- rhombohedral LaY3O6 (R3), (0001) biaxial strain, ε = +1.2%: DFT-PBEsol average electron effective mass 0.54 m_0
- trigonal In2GaP3 (P3m1), under uniaxial strain of +0.75% in the [0001] direction: DFT-PBEsol average electron effective mass 0.06 m_0
- MgHgS2 (P-4m2): DFT-PBEsol average electron effective mass 0.15 m_0
- monoclinic lutetium orthoniobate (P2_1): DFT-r2SCAN average electron effective mass 1.82 m_0
- rutile-type CaBr2 (P42/mnm), at 2 GPa: DFT-PBE average electron effective mass 0.77 m_0
- 3C-carborundum, under uniaxial strain of -1.2% in the [001] direction: DFT-PBEsol average electron effective mass 0.29 m_0; vs experiment: unstrained SiC (zincblende, F-43m): electron mass = 0.31 m_e
- trigonal kalsilite (KAlSiO4), -3% (0001) biaxial strain, out-of-plane dimension fixed: DFT-PBEsol average electron effective mass 0.48 m_0
- rhombohedral magnesium germanium nitride (R-3m): DFT-PBEsol average electron effective mass 0.39 m_0
- monoclinic ordered Zr0.5Ti0.5O2 (Pc): SCAN (remark: doubtful) average electron effective mass 2.03 m_0
- SbNbC2, two-dimensional crystal, in-plane uniaxial ε = +1.2%, ⊥ shortest lattice translation: PBE+SOC average electron effective mass 0.27 m_0
- Ba2ZrTiO6 (Fm-3m): DFT (LDA) average electron effective mass 0.55 m_0
- trigonal calcium nitride fluoride (P-3m1): PBE+D3(BJ) average electron effective mass 0.37 m_0
- MgCdZn2S4 (P3m1): mBJ average electron effective mass 0.29 m_0
- monoclinic ordered Cd0.5Zn0.5Se (Cm), (001) biaxial strain, ε = -1.6%: DFT-PBEsol average electron effective mass 0.07 m_0
- tetragonal ordered BaHf0.5Zr0.5O3 (P4/mmm), lattice fixed to that of Pb2HfZrO6: AM05 average electron effective mass 0.47 m_0
- tetragonal Ba3ZrHf2O9 (P4/mmm), ε = +3% along [001], all other strain components zero: revPBE average electron effective mass 0.50 m_0
- cubic calcium metastannate: DFT-PBE average electron effective mass 0.20 m_0
- rhombohedral ordered Sn0.5Ge0.25Si0.25O2 (R3m): LAK average electron effective mass 0.42 m_0
- alpha-Si3N4 (P31c), +1% biaxial strain in the (0001) plane: GFN1-xTB (tight binding) average electron effective mass 0.85 m_0; vs experiment: Si3N4 (amorphous): electron mass = 0.5 m_e (film, approximate value)
- trigonal In5ScN6 (P31m), lattice fixed to that of In5AlN6: DFT-PBEsol average electron effective mass 0.14 m_0
- orthorhombic sodium metaniobate (Amm2), under uniaxial strain of -1% in the [010] direction: WC average electron effective mass 0.47 m_0
- rhombohedral ordered Al0.2Ga0.8As (R3m): DFT-PBE average electron effective mass 0.02 m_0
- orthorhombic diantimony tritelluride (Pnma), (100) biaxial strain, ε = +1%: DFT (LDA) (remark: doubtful) average electron effective mass 0.09 m_0
- ordered Sn0.5Ge0.5Bi2Te4, two-dimensional crystal, in-plane uniaxial ε = +3%, ⊥ shortest lattice translation: GLLB-SC average electron effective mass 0.13 m_0
- monoclinic Ga3Al3As2Sb4 (Cm), (100) biaxial strain, ε = -2.4%: DFT-r2SCAN average electron effective mass 0.14 m_0
- trigonal AlBN2 (P3m1), ε = -3% along [11-20], all other strain components zero: DFT-PBEsol average electron effective mass 0.49 m_0
- tetragonal AlB3N4 (P-4m2): DFT (LDA) average electron effective mass 0.47 m_0
- orthorhombic barium nickel tetrafluoride (Cmc2_1), ε = +1.5% along [100], all other strain components zero: LAK (remark: doubtful) average electron effective mass 1.92 m_0
- tetragonal CdSnO2 (P4mm): PBE+rVV10L average electron effective mass 0.40 m_0
- Mg2Zn3O5 (Cm), -0.5% biaxial strain in the (001) plane: DFT-PBE average electron effective mass 0.24 m_0
- monoclinic H2CdGeO4 (Pm), +1% (001) biaxial strain, out-of-plane dimension fixed: DFT-PBEsol average electron effective mass 0.25 m_0
- brookite titanium(IV) oxide: vdW-DF-C09 average electron effective mass 1.70 m_0; vs experiment: TiO2 (anatase, I41/amd): electron mass = 1 m_e (smallest effective mass, slightly oxygen-deficient)